Calculated properties

transition-state theory on r²SCAN+rVV10 predicts that HfCl4 adsorbed on a full inhibitor layer of aniline (bound by aniline → aniline*; 3.3 per nm²), less one molecule per cell, on amorphous HfO2 with 6.7 F per nm² (1.19 nm² cell, gas at 10 Pa) (remark: not checked against measurements; it binds more strongly between the inhibitors; one patch of a glass that a learned potential made; the slab has a lower form; with estimated vibrations) has a log10 of the equilibrium fractional coverage by the intact molecule, ignoring reactions (250 °C) of -1.2.
transition-state theory on r²SCAN+rVV10 predicts that bis(ethylcyclopentadienyl)ruthenium adsorbed on a full inhibitor layer of p-toluidine (bound by toluidine → C7H8N* + ½ H2; 1.9 per nm²), less one molecule per cell, on bare (0001) face of ruthenium (supercell area 1.57 nm², p_gas = 10 Pa) (remark: not checked against measurements; with estimated vibrations) has a log10 of the equilibrium fractional coverage by the intact molecule, ignoring reactions (250 °C) of 0.0.
transition-state theory on rev-vdW-DF2//r²SCAN+rVV10 gives bis(1-dimethylamino-2-propoxo)copper adsorbed on a full inhibitor layer of aniline (bound by aniline → C6H6N* + ½ H2; 4.5 per nm²) on clean TiN(100) surface (supercell area 1.78 nm², p_gas = 10 Pa) (remark: not checked against measurements; its electronic state is in doubt; with estimated vibrations) a log10 of the equilibrium fractional coverage by the intact molecule, ignoring reactions (250 °C) of -10.0.
transition-state theory on optB88-vdW//r²SCAN+rVV10 predicts that (cyclopentadienyl)tris(dimethylamido)hafnium adsorbed on Mo(110) + (2×1)-O(3-fold hollow) at θ = 1/2 (supercell area 1.12 nm², p_gas = 10 Pa) (remark: not checked against measurements; crowded by its periodic images) has a log10 of the equilibrium fractional coverage by the intact molecule, ignoring reactions (250 °C) of -3.8.
transition-state theory on r²SCAN+rVV10 predicts that HfCl4 adsorbed on a full inhibitor layer of phenol (bound by phenol → C6H5O* + ½ H2; 4.7 per nm²) on bare (111) face of copper (supercell area 1.48 nm², p_gas = 10 Pa) (remark: not checked against measurements; with estimated vibrations) has a log10 of the equilibrium fractional coverage by the intact molecule, ignoring reactions (250 °C) of -9.7.
transition-state theory on ωB97M-V//r²SCAN+rVV10 gives H2 adsorbed on β-Si3N4(0001) with 6.0 OH and 6.0 NH per nm², carrying the product of O-H* + MoCp2H2 → O-MoH(C5H5)2* + H2 (supercell area 1.50 nm², p_gas = 10 Pa) (remark: not checked against measurements; the slab has a lower form) a log10 of the equilibrium fractional coverage by the intact molecule, ignoring reactions (250 °C) of -7.3.
transition-state theory on optB88-vdW//r²SCAN+rVV10 gives HfCl4 adsorbed on a full inhibitor layer of phenol (bound by phenol + OH* → C6H5O* + H2O; 4.1 per nm²), less one molecule per cell, on amorphous SiO2 with 4.1 OH per nm² (1.45 nm² cell, gas at 10 Pa) (remark: not checked against measurements; one patch of a glass that a learned potential made; the slab has a lower form; with estimated vibrations) a log10 of the equilibrium fractional coverage by the intact molecule, ignoring reactions (250 °C) of -6.2.
transition-state theory on rev-vdW-DF2//r²SCAN+rVV10 predicts that bis(ethylcyclopentadienyl)ruthenium adsorbed on a full inhibitor layer of aniline (bound by aniline → C6H6N* + H*; 2.7 per nm²), less one molecule per cell, on bare a-Al2O3 (supercell area 1.11 nm², p_gas = 10 Pa) (remark: not checked against measurements; crowded by its periodic images; one patch of a glass that a learned potential made; with estimated vibrations) has a log10 of the equilibrium fractional coverage by the intact molecule, ignoring reactions (250 °C) of -4.0.
transition-state theory on rev-vdW-DF2//r²SCAN+rVV10 gives tetrakis(dimethylamido)hafnium adsorbed on a full inhibitor layer of diethyl disulfide (bound by Et2S2 → 2 C2H5S*; 2.7 per nm²) on bare W(110) (1.48 nm² cell, gas at 10 Pa) (remark: not checked against measurements; with estimated vibrations) a log10 of the equilibrium fractional coverage by the intact molecule, ignoring reactions (250 °C) of -10.1.
transition-state theory on HSE06-D3(BJ)//r²SCAN+rVV10 gives MoCl5 adsorbed on a full inhibitor layer of butanethiol (bound by BuSH + NH2* → C4H9S* + NH3; 3.4 per nm²), less one molecule per cell, on Si(100)-(2×1), with one NH2 and one H on each dimer, and every NH2 on the same side of the row (1.18 nm² cell, gas at 10 Pa) (remark: not checked against measurements; with estimated vibrations) a log10 of the equilibrium fractional coverage by the intact molecule, ignoring reactions (400 °C) of -5.1.
transition-state theory on rev-vdW-DF2//r²SCAN+rVV10 predicts that H2O adsorbed on a full inhibitor layer of butanethiol (bound by BuSH + OH* → C4H9S* + H2O; 3.8 per nm²) on model Ru native oxide: disordered RuO2 overlayer on Ru(0001), 3.8 OH per nm² (supercell area 1.57 nm², p_gas = 10 Pa) (remark: r2SCAN+rVV10 missed its lab check on layers' densities and losses; its electronic state is in doubt; one patch of a glass that a learned potential made) has a log10 of the equilibrium fractional coverage by the intact molecule, ignoring reactions (250 °C) of -6.2.